Calculated properties

hexagonal Os in P6₃/mmc, Cu solute atom at an Os lattice site near the I2 SF on (0001); DFT (r2SCAN); Bader charge of Cu (on the site nearest the fault plane): 0.21 e; distance from Cu to its nearest atom (on the site nearest the fault plane): 2.707 Å; Bader charge of Cu (far from the fault): 0.21 e; distance from Cu to its nearest atom (far from the fault): 2.687 Å; relaxation volume (far from the fault): -1.4 Å³
hexagonal Ru in P6₃/mmc, (0001) cleavage with Cu replacing Ru atoms at the fracture plane, Γ_Cu = 5.26 nm⁻² (1 per 3 primitive 2D cells), cell charge q = 0, cleavage between atomic planes spaced by 2.13 Å, pre-cleavage state with Cu in the host; DFT (r2SCAN); Bader charge of Cu: 0.05 e; shortest Cu-Ru distance: 2.657 Å; expansion normal to the sheet: 0.01 Å
uncovered (111) face of copper, surface Cu atom (bonded to 9 Cu, and to C and Co of the adsorbate; 0.1 Å above the adsorbate-free surface's top heavy atom; one of 6 alike) beside reacted Co2(CO)8 (split into 2 × C4CoO4 (on Cu)), surface coverage 1.14 nm⁻²; r2SCAN on r2SCAN+rVV10 geometries (remark: other products may be lower); Bader charge of Cu (ground state): 0.07 e; Bader charge of Cu (with the core hole, counting its charge): 0.56 e; range of the initial-state Cu 2p3/2 shifts over the like atoms (highest less lowest): 0.12 eV